DFT results

DFT (r2SCAN) predicts that Ti2PtPdSi4 (Pm) (-1% uniaxial strain along [010]) has a density of states within about 0.2 eV of the Fermi energy of 0.379 states/eV per atom, a strain energy of 0.384 meV atom⁻¹ and a tension-positive uniaxial stress of -0.784 GPa.
DFT (PBEsol) gives a sheet of ordered NbS1.5Se0.5 (biaxial strain ε∥ = +4.8%) a density of states within about 0.2 eV of the Fermi energy of 0.876 states/eV per atom, a strain energy of 57.83 meV atom⁻¹ and a mean in-plane stress (σxx + σyy)/2 (negative in compression) of 5.718 N/m.
MS2 gives Cu3Au-type Pt3In (remark: doubtful) a density of states within about 0.2 eV of the Fermi energy of 0.720 states/eV per atom and a ⟨vF⟩ of 4.019 10⁵ m/s.
DFT (PBEsol) predicts that Ba1 O7 Ti2 Zr1 (Imma) has a calculated VBM–CBM gap of 2.46 eV.